{"compound": "orthorhombic Zr₂IrPtAuHg", "space_group": "Amm2, No. 38", "method": "r²SCAN", "magnetization M [μB per atom]": 0.00}
{"compound": "Na2HgGeS4", "space_group": "I-4", "method": "r²SCAN", "magnetization M [μB per atom]": 0.00}
{"compound": "cubic Sr₇PbS₈", "space_group": "Fm3̄m, No. 225", "method": "r²SCAN+rVV10", "magnetization M [μB per atom]": 0.00}
{"compound": "monoclinic Rb₁₇CuC₁₈O₁₈N₁₈", "space_group": "C2, No. 5", "method": "r²SCAN", "magnetization M [μB per atom]": 0.00}
{"compound": "triclinic Ag₁₆PdTa₁₅O₄₇F", "space_group": "P1, No. 1", "method": "r²SCANh", "magnetization M [μB per atom]": 0.00}
{"compound": "cubic SrPdTe", "space_group": "P2₁3, No. 198", "method": "r²SCAN", "magnetization M [μB per atom]": 0.00}
{"compound": "zinc blende manganese monosulfide", "method": "HSE", "magnetization M [μB per atom]": 0.00}
{"compound": "orthorhombic nitrogen sesquioxide", "space_group": "P2₁2₁2₁, No. 19", "method": "HSE06+D3", "magnetization M [μB per atom]": 0.00}
{"compound": "Ac3Os4Ge13", "space_group": "I-4m2", "method": "r²SCAN", "magnetization M [μB per atom]": 0.00}
{"compound": "triclinic TcSi₂₄O₄₇", "space_group": "P1, No. 1", "method": "r²SCAN", "remark": "the magnetic order is undecided", "magnetization M [μB per atom]": 0.04}
{"compound": "Nb4MnAlSi2", "space_group": "I4/mcm", "method": "r²SCAN", "magnetization M [μB per atom]": 0.00}
{"compound": "trigonal Zn₂ScTe₄", "space_group": "P3̄m1, No. 164", "method": "r²SCAN+rVV10", "magnetization M [μB per atom]": 0.00}
{"compound": "tetragonal Ga₂Sb₄O₈S", "space_group": "P4̄2₁c, No. 114", "method": "r²SCAN+rVV10", "magnetization M [μB per atom]": 0.00}
{"compound": "trigonal MnFe₃GeTe₂Br₂", "space_group": "P3m1, No. 156", "method": "r²SCAN", "remark": "the magnetic order is undecided", "magnetization M [μB per atom]": 0.22}
{"compound": "tetragonal BaAc₂S₄", "space_group": "I4̄2d, No. 122", "method": "r²SCAN+rVV10", "magnetization M [μB per atom]": 0.00}
{"compound": "trigonal LaMgAlSiN₄", "space_group": "P3₁, No. 144", "method": "r²SCAN", "magnetization M [μB per atom]": 0.00}